Computed values

Q: What does DFT (PBEsol) give for the band of the rock of CH3 bonded to Si (mixed with the motion of the slab's own bonds; antisymmetric Si-C stretch of CH3 bonded to Si; the 3rd highest in wavenumber of 3 such; one mode per cell) at the reacting site after the step O-H* + O-SiMe2(NMe2)* → (O)2SiMe2* + HNMe2 (earlier: SiMe2(NMe2)2 binds at O-H and loses NMe2 as HNMe2) on amorphous SiO2 with a surface OH density of 4.1 nm⁻² (1.5 nm² cell) (remark: not checked against measurements; one small patch, and a learned potential made the glass; the product may have lower forms; less sure, as it couples to atoms that were held; rough, from few k-points)?
A: The IR intensity per cell summed over both in-plane directions is 51 km/mol.

Task: estimate the r2SCAN+rVV10 result for the band of the bend of NH bonded to two Si (one mode per cell) at the reacting site before the step N-H* + SiH3(NiPr2) → N-SiH3* + HNiPr2 on β-Si3N4(0001) with 6.0 NH2 and 6.0 NH per nm² (1.5 nm² cell) (remark: not checked against measurements).
Answer: IR band intensity per simulation cell (electric field along the surface normal) 11 km/mol

Task: estimate the DFT (PBEsol) result for the band of the bend of SiH bonded to three Si (2 modes per cell) at the reacting site before the step Si-H* + BCl3 → Si-BCl2* + HCl on dimerized Si(100) slab (2×1 reconstruction, one terminal H per dimer atom) (1.2 nm² cell) (remark: not checked against measurements).
Answer: IR band intensity per simulation cell (electric field along the surface normal) 0.2 km/mol